formula  symmetry  case  functional  remark  result
Si2N2O  Cmc21  Mn on Si's site, charge -1, spin 2, about C1 symmetry, nucleus: Si with 1 O at 1.63 Å and 3 N at 1.68 to 1.73 Å, 2.96 Å from the atom with the most spin  HSE06 hybrid DFT  the isotropic part lacks core polarization  principal ²⁹Si hyperfine value (smallest in size) -3.95 MHz; principal ²⁹Si hyperfine value (middle in size) -4.47 MHz; principal ²⁹Si hyperfine value (largest in size) -6.15 MHz
N added to a regular C-C bond near the SiO₂/4H-SiC polar-face interface (model 4)  -  1.1 Å into the 4H-SiC from interface 1, the Si face, (0001), of 4H-SiC against SiO2  HSE06 hybrid DFT  one site in one model; the defect moves or rebonds away from this site; this method missed its lab check  isotropic C-13 hyperfine coupling of the atom with the most spin (charge state +2) 114.1 MHz
amorphous In-Zn oxide (In:Zn = 1:3)  -  O atom (bonded to 2 In and 2 Zn at 1.95 to 2.18 Å), defect-free, quenched sample 7  HSE06 on r²SCAN geometries  such values missed their lab check; a learned potential made the glass  quadrupole coupling C_Q of ¹⁷O 3.90 MHz
free-standing (101) slab of polar orthorhombic (Pca21) HfO₂ with 8 cation layers  -  polar axis c, at -1.5% biaxial strain, bare  HSE06 on r²SCAN+rVV10 geometries  not checked against measurements; includes the effect of the field from its faces' net charge; it may have no barrier to the lower form; only metastable  excess energy per surface area (mean of both faces, relative to the equally strained crystal) 1.968 J/m²; energy relative to the bulk monoclinic (P21/c) phase without strain 637.3 meV per cation
Si–Ge oxidation by HO₂⁻(aq) in SiGe modeled as the Si(GeH₃)(OH)₂-GeH₃ cluster  -  no further explicit waters, etchant at 1 mol/L, multistep oxidation  ωB97M-V/C-PCM//B3LYP-D4  this method missed its lab check; with so few waters the separated reactants lie too high, so the etchant seems too reactive  Gibbs energy of the reactant complex relative to the separated reactants (25 °C) -54.4 kJ/mol; Gibbs energy of the first transition state relative to the separated reactants (Si-O forms and H transfer, 25 °C) -24.4 kJ/mol; Gibbs energy of the intermediate relative to the separated reactants (adduct, 25 °C) -72.7 kJ/mol; Gibbs energy of the second transition state relative to the separated reactants (Ge-O forms, Si-Ge breaks, O-O breaks and H transfer, 25 °C) -50.3 kJ/mol; Gibbs energy of the product complex relative to the separated reactants (25 °C) -515.0 kJ/mol
interstitial hydrogen close to the interface of a HfO₂/SiO₂ bilayer on (001)-oriented Si₀.₇₅Ge₀.₂₅ biaxially strained to the Si lattice constant  -  0.6 Å into the Si0.75Ge0.25 from interface 1, the upper (001) face of Si0.75Ge0.25 against SiO2, bonded to 2 Si at charge +1, bonded to 1 Si at charge -1, Fermi level at the VBM of Si0.75Ge0.25, against H2 molecules  HSE06 hybrid DFT  one site in one model; its rebonding leaves an atom further out short of a bond; not checked against measurements  formation energy (charge -1) 1.64 eV
amorphous InGaZnO4 with 6.9 OH per nm²  -  band of the O-H stretch of OH bonded to two Zn (one mode per cell) at the reacting site after the step O-H* + O-SiH2(NHtBu)* → (O)2SiH2* + tBuNH2 (earlier: SiH2(NHtBu)2 binds at O-H and loses NHtBu as tBuNH2), 1.2 nm² cell  r²SCAN+rVV10  not checked against measurements; one small patch, and a learned potential made the glass; the product may have lower forms  infrared intensity (per cell, field normal to the surface) 28 km/mol
copper (Cu)  Fm3̄m  substitutional Sc on the Cu site at the 1/2⟨110⟩ 60° dislocation, Burgers vector 1/2⟨110⟩, line along ⟨110⟩, glide plane (111), one defect per 7.6 Å of line  DFT (PBEsol)  -  distance from Sc to its nearest atom (at the core) 2.56 Å; Löwdin charge of Sc (at the core) -0.10 e; distance of its best site from the core's centre 3.5 Å; excess Voronoi volume of its best site in the clean core 5.9 %
solid Fe2(C3H6Se2)(CO)6 (C3H6Se2 has SMILES [Se-]CCC[Se-])  -  molecular crystal, space group P21, 2 formula units per primitive cell, an ordered model of a disordered crystal  r²SCAN+rVV10//rev-vdW-DF2  the same calculation in rev-vdW-DF2 missed its lab check on differences between like compounds; melting and decomposition are ignored  log10 of the vapor pressure in Pa (25 °C) -2.3; log10 of the vapor pressure in Pa (75 °C) 0.5; log10 of the vapor pressure in Pa (125 °C) 2.5; sublimation temperature at a vapor pressure of 1 Torr 387 K
monolayer H-MoTe₂ on a monolayer of polar Ga₂Te₃ isostructural with α-In₂Se₃  -  2×2 on √3×√3 cells, rotated by 30°, the polar layer strained to fit, the polar layer's dipole towards H-MoTe2, which lies on its fourfold side  rev-vdW-DF2 with spin-orbit coupling  not checked against measurements; rough, as the gap is nearly or fully closed; a negative gap means that bands overlap  calculated band gap 0.0 eV
gas-phase ligand exchange Pt(acac)2 + AlI3 → Pt(acac)I + Al(acac)I2  -  acac: acetylacetonate  ωB97M-V//ωB97X-D3(BJ)  not checked against measurements; a far lower saddle may exist  activation enthalpy at 298 K (from separated reactants, singlet path) -11.1 kJ/mol
interstitial H near the a-ZrO₂/a-Al₂O₃ interface  -  1.9 Å into the amorphous ZrO2 from interface 2, bonded to 1 O at charge +1, bonded to 2 Zr at charge -1  r2SCAN meta-GGA  one site in one model; a metastable level in HSE06; the H stays a proton, with its electrons on the stack's own atoms; the same calculation in HSE06 missed its lab check  transition level above valence band of amorphous ZrO2 (0/-1) 2.78 eV
Ge(111) surface with each topmost Ge atom bonded to one Br atom  -  etch step (*Ge)3GeBr + H(g) → (*Ge)2GeHBr + *Ge• (H• breaking the Ge-Ge back bond), 1.25 nm² cell  r²SCAN+rVV10  the saddle may be that of another motion  Ge-H distance at the transition state (a bond that the reaction forms) 3.50 Å; Ge-Ge distance at the transition state (a bond that the reaction breaks) 2.43 Å; lower bound on the transition state's imaginary frequency 384 cm-1
dimerized Si₀.₅Ge₀.₅(100) (2×1) with one H adsorbed on every dimer atom  -  recoil ejection of SiH from the surface, kick 50° from the outward normal at a random open azimuth to the group SiH as a whole, which has 3 Si-Ge bonds to the surface and whose Si lies 1.47 Å below the highest atom, 1.22 nm² cell at 0 K, one trajectory after a recoil of 8.626 eV  r²SCAN molecular dynamics  -  gain in potential energy (at 144.02 fs) 6.32 eV
SiFI* → SiI* + F* on the Si-terminated Mo₅Si₃(110) surface  -  -  optB88-vdW//rev-vdW-DF2  the same calculation in rev-vdW-DF2 missed its lab check  activation barrier from the adsorbed reactant 0.84 eV
zinc-blende gallium(III) phosphide  F4̄3m  substitutional Zn on the Ga site complexed with substitutional O on the P site, charge -1, spin 1/2, about Cs symmetry, nucleus: P with 4 Ga at 2.35 to 2.38 Å, 2.38 Å from the atom with the most spin, mean of 2 alike  r²SCAN on HSE06 geometries  this charge is never the stable one  net spin on the atom (in its Voronoi cell) 0.059 electrons
N_O point defect close to the interface of amorphous HfO₂ on amorphous InGaZn₄O₇  -  2.7 Å into the amorphous InGaZn4O7 from interface 1  HSE06 hybrid DFT  one site in one model; shallow levels aren't counted; includes a wider rearrangement of the stack; a more oxidized form may be more stable; its depth differs with its charge  stable charge with the Fermi level at the VBM of amorphous InGaZn4O7 5 e
hydrogen interstitial (H_i) in a-Ga-Sn-Zn-O with Ga:Sn:Zn = 1:2:4  -  charge -1, with H bonded to Ga at 1.67 Å, Zn at 1.73 Å, and 2.42 Å from the nearest O  r2SCAN meta-GGA  a learned potential made the glass; this method's wavenumbers just missed their lab check  highest harmonic wavenumber of H 1570 cm-1; Bader charge of H -0.45 e
unmodified titanium (0001)  -  ordered monolayer of the thiol C6H6S (R-SH → RS* + ½ H2, R = phenyl), 3.37 molecules per nm², 1 per cell  r²SCAN+rVV10 on rev-vdW-DF2 geometries  this kind of calculation missed its lab check; r2SCAN+rVV10's magnetism here may be an artefact; such changes were mostly too negative; a ring has leant over, and binds through its carbons; without spin, though the layer may be magnetic  change in work function on coating -1.27 eV
zinc-blende gallium antimonide  -  substitutional H on the Sb site, neutral, H relaxed off the site, like an interstitial beside a vacancy, 1e20 defects/cm³  PBEsol (partly with r²SCAN force constants) + T-matrix and Boltzmann transport  the same calculation in r2SCAN missed its lab check; from a small supercell, whose images affect the defect strongly; the host's gap nearly or wholly closes in this functional; rough, as an atom is too loosely held to be harmonic  mean phonon-defect scattering rate from the mass change alone (0.5 THz) 0.062 ns⁻¹; mean phonon-defect scattering rate from the mass change alone (1 THz) 1.1 ns⁻¹; mean phonon-defect scattering rate from the mass change alone (1.5 THz) 9.4 ns⁻¹; mean phonon-defect scattering rate from the mass change alone (2 THz) 37 ns⁻¹; mean phonon-defect scattering rate from the mass change alone (3 THz) 21 ns⁻¹
O-deficient site (V_O) with added H close to the a-HfO₂/a-Al₂O₃ interface  -  0.9 Å into the amorphous Al2O3 from interface 1  TASK  one site in one model; shallow levels aren't counted; the passivant doesn't stay bonded at the defect; a nearby site is lower; a lower state of another sort isn't counted; includes a wider rearrangement of the stack; its depth differs with its charge  stable charge with the Fermi level at the VBM of amorphous HfO2 3 e; stable charge with the Fermi level at the CBM of amorphous HfO2 -1 e
non-crystalline In-Ga oxide of metal composition In:Ga = 1:2  -  O atom (bonded to 1 In and 2 Ga; 2.65 Å from the defect) at interstitial H (charge +1; as a hydroxyl; nearest metals Ga at 2.2 Å, Ga at 2.4 Å, Ga at 2.7 Å, Ga at 2.7 Å and Ga at 2.8 Å)  HSE06 on r²SCAN geometries  such values missed their lab check; a learned potential made the glass; includes a lasting rearrangement of the glass  quadrupole coupling C_Q of ¹⁷O 5.87 MHz
(0001) face of beta-Si₃N₄ carrying 6.0 NH₂ sites and 6.0 NH sites per nm²  -  band of the N-H stretch of hydrogen-bonded NH2 bonded to Si (the higher in wavenumber of 2 such; one mode per cell) at the reacting site before the step N-Hf(NH2)(NMe2)2* + NH3 → N-Hf(NH2)2(NMe2)* + HNMe2 (earlier: Hf(NMe2)4 binds at N-H and loses NMe2 as HNMe2, then NH3 replaces the grafted group's NMe2 with NH2, releasing HNMe2), 1.5 nm² cell  r²SCAN+rVV10  such values missed their lab check in r2SCAN+rVV10  harmonic wavenumber 3553 cm-1; harmonic wavenumber with D in place of H 2607 cm-1
lithium- and tantalum-codoped wurtzite GaN, with 4.17% and 4.17% of cation sites occupied, respectively  -  stress-free, one quasi-random Ga44Li2Ta2N48 cell  r2SCAN meta-GGA  not checked against measurements  static permittivity perpendicular to c (at fixed strain) 10.07; static permittivity along c (at fixed strain) 11.46
a-Si:H with C_H = 10 at.% (simulation cell: H₁₂Si₁₀₈)  -  reaction Si-Si + HBr → Si-Br + H-Si of one molecule with one Si-Si bond, at one 2.33 Å bond picked for a low transition state, with the attacked Si bonded to 4 Si, and the leaving Si to 4 Si at angles of 89°, 111° and 134° to the bond  r²SCAN on r²SCAN+rVV10 geometries  barely checked against measurements; a learned potential made the glass; other bonds change too; probably about 0.2 eV too low, to judge by coupled cluster on molecules; the attacked bond doesn't fully break  activation barrier (from the molecule's lowest state beside the bond) 0.30 eV
gold (Au)  Fm3̄m  C interstitial at the (111) coherent twin boundary, relative to its lowest site in the bulk  r²SCAN (VASP)  not checked against measurements  site energy (1.1 Å from the fault's middle, beside 6 Au) -0.031 eV; site energy (1.8 Å from the fault's middle, beside 4 Au) -0.081 eV; site energy (3.0 Å from the fault's middle, beside 4 Au) -0.036 eV; site energy (4.2 Å from the fault's middle, beside 4 Au) -0.004 eV; site energy (6.0 Å from the fault's middle, beside 6 Au) 0.214 eV
SiH₂Cl₂* → SiH₂Cl* + Cl* step on Si-terminated CoSi₂(111) at a 1,4-diisopropyl-1,4-diazabutadiene (iPr-dad) precoverage of 0.7 nm⁻²  -  1.49 nm² cell, iPr-dad: 1,4-diisopropyl-1,4-diazabutadiene  optB88-vdW//rev-vdW-DF2  not checked against measurements  reaction energy (each species adsorbed separately) -0.78 eV
the reaction Mo(PhEt)2* → Mo(PhEt)* + PhEt* on Mo(110) precovered with 0.6 PhEt per nm²  -  1.75 nm² cell, PhEt: ethylbenzene  RPBE//rev-vdW-DF2  the path may rise further; any barrier to entering the layer is left out; only an estimate, as no saddle converged  energy of the transition state relative to the gas-phase reactant 1.70 eV
V_N near the interfaces of SiO₂ on polar-terminated GaN  -  3.2 Å into the GaN from interface 2, the N face, (000-1), of GaN against SiO2, at a site bonded to 4 Ga  r2SCAN meta-GGA  one site in one model; shallow levels aren't counted  stable charge with the Fermi level at the VBM of GaN 3 e; stable charge with the Fermi level at the CBM of GaN -1 e
WSe₂ in the monolayer limit  -  one impact of a neutral 15 eV Ar atom, incident along the normal, on a line that passes 0.51 Å from Se at the top and 1.48 Å from W 1.7 Å below the top, slab at 0 K, depths below the host's highest atom, negative above it  r²SCAN molecular dynamics  one trajectory, not a mean  kinetic energy of the slab (at 56.8 fs) 3.05 eV; kinetic energy of the slab (at 71.9 fs) 6.22 eV; kinetic energy of the slab (at 86.4 fs) 6.83 eV; kinetic energy of the slab (at 100.4 fs) 5.37 eV; kinetic energy of the slab (at 114.4 fs) 3.72 eV; kinetic energy of the slab (at 155.1 fs) 3.15 eV
cubic diamond (carbon)  -  Si at a substitutional site complexed with N at a substitutional site, charge 0, spin 1/2, about Cs symmetry, nucleus: Si with 1 N at 1.65 Å and 3 C at 1.73 to 1.74 Å, part of the defect, 2.7 Å from the atom with the most spin  DD-PBE0 on HSE06 geometries  the isotropic part lacks core polarization  isotropic ²⁹Si hyperfine coupling a 0.85 MHz; axial ²⁹Si hyperfine coupling b (A∥ = a + 2b) -0.59 MHz
HfZrO4  Pc  Pt on Hf's site, polar orthorhombic phase, Hf and Zr in alternate (001) planes, charge -3, spin 1/2, about C1 symmetry, nucleus: Hf with 7 O at 1.99 to 2.29 Å, 3.21 Å from the atom with the most spin  DD-PBE0 on HSE06 geometries  this charge is never the stable one  net spin on the atom (in its Voronoi cell) -0.005 electrons